Calculated properties

| crystal | space group | method | result |
|---|---|---|---|
| LuAgTe2 | P3m1, No. 156 | r²SCAN, of the electrons alone, at long wavelengths | optical birefringence 0.072; optical index n 2.956 |
| ScInPb2 | P4/mmm, No. 123 | r²SCAN+rVV10 | density ρ 9.41 g/cc; cohesion energy 3.51 eV atom⁻¹; total density of states (TDOS) at E_F 0.516 per eV per atom |
| Cs2KCuO2 | P42/mnm, No. 136 | r²SCAN+rVV10 | formation energy -1.17 eV atom⁻¹ |
| B-Ta2O5 | C2/c, No. 15 | DD-r²SCANH with spin-orbit coupling | bandgap difference (lowest direct − fundamental, DD-r2SCANH) 0.22 eV |
| Ti2AlO | R-3m | r2SCAN | density ρ 4.46 g/cc; decomposition energy (negative if stable) 162 meV per atom; cohesion energy 5.45 eV atom⁻¹; total density of states (TDOS) at E_F 0.67 per eV per atom |
| alpha-SnO | P4/nmm | vdW-DF3-opt2 | magnetic moment per atom 0.00 μB/atom |
| Sr3Ge2C6H3 | R3m, No. 160 | PBEsol | computed band gap 0.00 eV |
| Y4PdAg3 | Im-3m, No. 229 | r2SCAN | magnetic moment per atom 0.00 μB/atom |
| LiTaO2 | P63/mmc, No. 194 | r2SCAN | static relative permittivity 14.1 |
| Ca3Ni6RuB2 | R-3m, No. 166 | r²SCAN, for the best-conducting or the mean polarisation | first plasmon energy E_p (best-conducting or mean polarisation) 9.63 eV |
| RuOsGe3 | Pbcn | r²SCAN+rVV10 | magnetic moment per atom 0.00 μB/atom |
| AlWO4 | C2/m, No. 12 | an independent-particle absorption spectrum (r²SCAN+D4, shifted to HSE06's gap) | independent-particle electronic dielectric constant 5.36; α at λ = 350 nm 1.05 per μm; computed absorption onset offset E_onset − E_g 0.09 eV |
| Na2PbBi | Fm-3m, No. 225 | r²SCAN+rVV10, from the optical spectrum | ħω_p (Drude) 7.18 eV |
| Nb2NS2 | P-3m1, No. 164 | optB86b-vdW | mean atomic volume 15.9 Å3/atom |
| elpasolite Rb2NaYF6 | - | HSE06 | computed smallest direct gap 8.70 eV; density ρ 3.72 g/cc; decomposition energy (negative if stable) -3 meV per atom |
| ZrMoGe | P4/nmm | r2SCAN | mean atomic volume 17.7 Å3/atom |